DFT results

gaseous hydroxytrimethylsilane (SiMe3(OH)), C atom (bonded to 3 H and Si; one of 3 alike), single molecule in vacuum; r²SCAN on r²SCAN+rVV10 geometries; Bader charge of C (ground state): -0.76 e; Bader charge of C (with the core hole, counting its charge): -1.40 e; range of the initial-state C 1s shifts over the like atoms (highest less lowest): 0.08 eV
C interstitial at the Σ27 boundary joining (1 -4 1) and (-11 -4 5) planes of two bcc Mo grains, asymmetric, misorientation 35.4°, site 3 of 67, sorted from most to least stable with an ML potential, 0.79 solute atoms nm⁻²; r2SCAN; shortest C-Mo distance: 2.15 Å; Bader charge of the C solute: -1.45 e; Voronoi volume of the C solute: 11.2 Å³
gas-phase reaction Zn(iPr-amd)(C2H5) → ZnH(iPr-amd) + C2H4, iPr-amd: N,N'-diisopropylacetamidinate; PBE0-D3(BJ); magnitude of the transition state's imaginary frequency: 787 cm-1; C-H distance in the transition state (breaking bond): 1.663 Å; Zn-C distance in the transition state (breaking bond): 2.107 Å; Zn-H distance in the transition state (forming bond): 1.666 Å
diamond-structure Si (Fd-3m) in which B replaces 0.463% of the atoms (N_B = 2.3×10²⁰ cm⁻³), periodically doped with neutral impurities, r2SCAN cell parameters from before doping, excluding SOC; TASK on r²SCAN geometries (remark: not checked against measurements); shift of the valence band edge on doping (aligned at the host's cores): 0.034 eV; spectral weight kept by the valence band edge: 99 %; share of the valence band edge on B: 0.9 %; shift of the conduction band edge on doping (aligned at the host's cores): 0.023 eV; spectral weight kept by the conduction band edge: 100 %; share of the conduction band edge on B: 0.1 %
Al5 Ba5 Pb1 in P-6m2, cell and coordinates from the r²SCAN meta-GGA; PBEsol + Boltzmann transport with a constant mean free path (remark: the same calculation in r2SCAN missed its lab check); apparent carrier density from the size of the mean Hall coefficient at 295 K: 0.535 ×10²² cm⁻³; Hall mobility at 295 K per nm of mean free path: 2.82 cm²/(V s)
isolated system of one neutral silicon atom and one neutral arsenic atom, lowest-energy state found, with respect to the isolated atoms; scalar-relativistic PBE0 (remark: not checked against measurements); interaction energy (1.8 Å apart): -1.891 eV; interaction energy (2 Å apart): -3.065 eV
Tl5 Y3 in Cmcm, r2SCAN-relaxed structure, b < a < c; r²SCAN + Boltzmann transport with a constant mean free path (remark: this method missed its lab check; the bands' parts of the mean Hall coefficient nearly cancel, so unequal scattering could change even its sign); apparent carrier density from the size of the mean Hall coefficient at 295 K: 2.43 ×10²² cm⁻³; Hall mobility at 295 K per nm of mean free path: 1.09 cm²/(V s)
isolated slab with 4 metal-atom layers built from bulk ferroelectric Pca21 Hf0.5Zr0.5O2 in the (001) orientation, polarization along the c axis, alternating Hf/Zr layers, per 26 Å² surface cell: 2 adsorbed H2O per side, 1 H⁺ moved from the positive to the negative side; one-shot HSE06 on r²SCAN+rVV10 orbitals and geometries (remark: not checked against measurements); surface energy (mean of both faces, relative to the crystal and free H2O at 0 K): -0.10 J/m²; energy relative to the bulk monoclinic (P21/c) phase and free H2O at 0 K: 23.7 meV per cation; energy of the crystal that it was cut from relative to the bulk monoclinic (P21/c) phase: 66.7 meV per cation
HfCl4 adsorbed on θ-TaN(0001) whose next N layer is fully replaced by NH, molecularly adsorbed at 1.12 per nm²; r²SCAN+rVV10 (remark: not checked against measurements; an idealized termination); adsorption energy (negative if bound): -1.46 eV
electron-induced heterolytic cleavage SO2I2 → SOI2⁺ + O⁻ with isomerization of the cation in the gas phase; PBE0-D3(BJ)//ωB97X-D3(BJ) (remark: not checked against measurements); thermochemical threshold energy at 0 K: 11.78 eV
clean RuAl(110) surface, Cl atom (bonded to W) of intact adsorbed WOCl4, coverage = 1.00/nm2; PBEsol ΔSCF on r²SCAN+rVV10 geometries (remark: its lab check passed, but had no case like this; at best metastable, as a reacted form is lower; a charge-transfer final state, so the main line may lie higher); core-level Cl 2p3/2 binding energy (from the Fermi level, calibrated to one measured line): 198.01 eV
one manganese atom on an unsupported, defect-free monolayer of GaSe, at the transition state for crossing the sheet; r²SCAN+rVV10; distance from the sheet's mid-plane: 0.91 Å; Bader charge of Mn: 0.58 e; Hirshfeld moment of Mn: 3.26 μB; net spin moment: 3 μB; shortest Mn-Ga distance: 2.31 Å; shortest Mn-Se distance: 2.59 Å
hydroxylated monoclinic ZrO2(-111), with 4.5 bridging OH per nm², reaction Hf(MeCp)2Me2 → Hf(MeCp)2Me* + Me* (Hf(MeCp)2Me2 = dimethylbis(methylcyclopentadienyl)hafnium), 1.33 nm² cell, gas at 10 Pa; transition-state theory on optB88-vdW//r²SCAN+rVV10 (remark: r2SCAN+rVV10 missed its lab check on sticking probabilities; the product can fall back, so it assumes a further step that takes 1 s; with estimated vibrations); log10 of the net rate per site in s⁻¹, ignoring competing reactions (150 °C): 0.9; log10 of the net rate per site in s⁻¹, ignoring competing reactions (250 °C): -2.1; log10 of the net rate per site in s⁻¹, ignoring competing reactions (350 °C): -4.2; log10 of the net rate per site in s⁻¹, ignoring competing reactions (450 °C): -5.7
c-boron arsenide, nitrogen-on-arsenic substitution, charge state 0, 1×10²⁰ defects per cm³; PBEsol (partly with r²SCAN force constants) + T-matrix and Boltzmann transport (remark: the same calculation in r2SCAN missed its lab check); mean phonon-defect scattering rate from the force-constant change alone (1.5 THz): 0.026 ns⁻¹; mean phonon-defect scattering rate from the force-constant change alone (2 THz): 0.086 ns⁻¹; mean phonon-defect scattering rate from the force-constant change alone (3 THz): 0.73 ns⁻¹; mean phonon-defect scattering rate from the force-constant change alone (4 THz): 4.4 ns⁻¹; mean phonon-defect scattering rate from the force-constant change alone (6 THz): 33 ns⁻¹; mean phonon-defect scattering rate from the force-constant change alone (8 THz): 69 ns⁻¹
Si(110) with H termination away from the reaction site, reaction BCl3(g) → BCl2* + Cl* (dissociative adsorption) at two top atoms that surface each other across a trough (bare Si and bare Si), surface supercell of 1.25 nm²; rev-vdW-DF2//r²SCAN+rVV10 (remark: not checked against measurements); reaction energy (from the separated reactants to the product): -2.31 eV
InP (indium phosphide), phosphorus-on-indium antisite defect next to a silicon-on-indium substitution, charge +1, Cs symmetry, local vibrational mode: the 2nd highest of 10 found about its light atoms; HSE06 at r²SCAN's lattice (remark: the defect has a further local mode, which wasn't calculated; further local modes may be missing); harmonic wavenumber (64-site cell, one k-point): 428 cm-1
aqueous-phase Si-N cleavage by HF + AcOH in Si(NH2)2F-NHSiH3 (SiN cluster model), associative reaction path, 1 M etchant as a preformed complex, 3 added explicit waters; ωB97M-V/C-PCM//B3LYP-D4 (remark: this method missed its lab check); Gibbs energy of the reactant complex relative to the separated reactants (25 °C): 14.3 kJ/mol; Gibbs energy of the first intermediate relative to the separated reactants (adduct, 25 °C): -48.3 kJ/mol; Gibbs energy of the second intermediate relative to the separated reactants (adduct, 25 °C): -46.2 kJ/mol; Gibbs energy of the third transition state relative to the separated reactants (Si-O forms, 25 °C): -28.9 kJ/mol; Gibbs energy of the third intermediate relative to the separated reactants (adduct, 25 °C): -70.3 kJ/mol; Gibbs energy of the fourth intermediate relative to the separated reactants (adduct, 25 °C): -75.2 kJ/mol
gaseous FeF(CO)2, name: dicarbonylfluoroiron; CCSD(T)//ωB97X-D3(BJ) (remark: not checked against measurements; a ground state's spin is unsure; spin-contaminated); vertical ionization energy: 7.99 eV; adiabatic ionization energy: 7.46 eV; vertical electron affinity: 1.47 eV; adiabatic electron affinity: 2.03 eV
Ni3Ti-type TiPt3, cell and coordinates from the r²SCAN meta-GGA; r²SCAN + Boltzmann transport with a constant mean free path (remark: not checked against measurements); transverse orbital magnetoresistance Δρ/ρ (averaged over three axes, with field times mean free path at 100 T nm): 3.3 %; transverse orbital magnetoresistance Δρ/ρ (averaged over three axes, with field times mean free path at 1000 T nm): 100 %; longitudinal orbital magnetoresistance Δρ/ρ (averaged over three axes, with field times mean free path at 100 T nm): 0.62 %; longitudinal orbital magnetoresistance Δρ/ρ (averaged over three axes, with field times mean free path at 1000 T nm): 9.1 %
amorphous In-Ga-Zn-O (In:Ga:Zn = 5:1:6), O atom (neighbours Zn at 1.89 Å (which has 4 O), Zn at 1.91 Å (4 O), Zn at 2.07 Å (3 O), In at 2.21 Å (7 O); 2.88 Å from the defect) at an O vacancy (charge 0; the missing O was bonded to 1 In and 3 Zn; nearest metals In at 1.5 Å, Zn at 1.5 Å, Zn at 2.4 Å, Zn at 2.9 Å and In at 3.5 Å), 1 eV line broadening, absolute energy scale set by the measured peak of ZnO; r²SCAN with a full core hole (remark: such values missed their lab check; a learned potential made the glass; it may ionize in a larger cell); onset of the O K-edge absorption (where the cross-section reaches 0.25 Mb): 532.17 eV; centroid of the O K-edge absorption (over 528 to 548 eV): 538.81 eV; peak energy of the O K-edge absorption (1st of 4 peaks): 534.0 eV; peak energy of the O K-edge absorption (2nd of 4 peaks): 539.1 eV; peak energy of the O K-edge absorption (3rd of 4 peaks): 544.4 eV; peak energy of the O K-edge absorption (4th of 4 peaks): 546.5 eV
TaC (tantalum carbide) in Fm-3m, vacancy-mediated migration of ruthenium, Ta-substitutional, in a pair with V_Ta, rich limits at Δμi = 0 or zero vacancy formation energy, whichever is reached first, without other compounds; r2SCAN (remark: this method missed its lab check; diffusion in real samples may be far faster); activation energy of diffusion with equilibrium vacancies (Ta-rich): 7.11 eV; activation energy of diffusion with equilibrium vacancies (C-rich): 6.48 eV
hydrogen interstitial defect in a-In-Ga-O, In/Ga = 2/1, sample #5, 180 atoms; r2SCAN (remark: a learned potential made the glass; not checked against measurements; the RPA puts such levels lower in energy; the trap may ionise in a larger cell); transition level below conduction band (+1/-1, between each charge's most stable site): -1.04 eV
wz-GaN with Zr and compensating vacancies on 12.5% and 4.17% of the cation lattice sites, respectively, zero stress, one Ga40Zr6N48 special quasirandom structure (SQS); PBEsol (remark: not checked against measurements); lattice constant a: 3.245 Å; lattice constant c: 5.168 Å
amorphous In-Ga-Zn-O (In:Ga:Zn = 5:1:3), O atom (bonded to 1 Ga and 2 Zn at 1.86 to 1.94 Å), pristine, quenched model 2; HSE06 on r²SCAN geometries (remark: such values missed their lab check; a learned potential made the glass); quadrupole coupling C_Q of ¹⁷O: 5.25 MHz